Computed values

formula  space group  system  functional  remark  result
aluminum nitride  P6_3mc  Sn substituting for Al at the I2 intrinsic stacking fault on (0001), in the q = +1 charge state  r²SCAN  not checked against measurements  dopant segregation energy at the site closest to the fault plane, taken from the side of the polar fault with the lower dopant energy, negative values meaning segregation is favored 0.145 eV; dopant segregation energy at the most favorable site near the fault, taken from the side of the polar fault with the lower dopant energy, negative values meaning segregation is favored -0.001 eV
zinc-blende AlAs  F-43m  C on Al's site, with the pure elements as reservoirs  HSE06  not checked against measurements  formation energy ΔEf with the Fermi level at the center of the bandgap 5.51 eV; preferred defect charge q with the electron chemical potential at mid-gap 1 e; formation energy at the VBM for charge state +1 4.46 eV; formation energy at the VBM for charge state 0 5.81 eV; formation energy at the VBM for charge state -1 7.58 eV
amorphous SiO2 with 4.1 OH per 100 Å² of surface  -  reaction O-H* + APTES → O-Si(OEt)2(C3H8N)* + EtOH (APTES = (3-aminopropyl)triethoxysilane), simulation cell cross-section 1.45 nm²  HSE06-D3(BJ)//r²SCAN+rVV10  r2SCAN+rVV10 missed its lab check on barriers; a lower path may exist; one patch of a glass that a learned potential made; the slab has a lower form  ΔE‡ (from the adsorbed state) 1.19 eV; apparent barrier (transition state vs. separated reactants) -0.62 eV
CH2-bridged OSG (SiCOH) with CH2 at 25% of the bridging sites (modeled as Si32C16O48H32)  -  one Ne atom, at the bottleneck of one simulation cell, in a ring of 8 Si, 2 C and 6 O atoms, centered 2.15 Å from the nearest atom of the unperturbed glass, shortest contact Ne–H 2.24 Å  r²SCAN+rVV10  not checked against measurements; the glass is a bond-switching model  energy barrier for permeation from the gas phase to the highest saddle point on the most favourable path through the glass 0.30 eV; energy barrier for diffusion along the easiest path through the glass (highest point minus lowest-energy site) 0.43 eV; zero-point vibrational energy correction to the permeation barrier height 0.03 eV